First-principles data

We ran r2SCAN meta-GGA on an In atom (bonded to 5 O at 2.09 to 2.22 Å) in amorphous ternary oxide containing indium and zinc in a mole ratio of 2 to 1 (quenched, defect-free, sample ID 7) (remark: such values missed their lab check, which had only other elements; a learned potential made the glass; the sign means little, as η is near 1) and found that its quadrupole coupling C_Q of ¹¹⁵In is 158 MHz and its field-gradient asymmetry η is 0.98.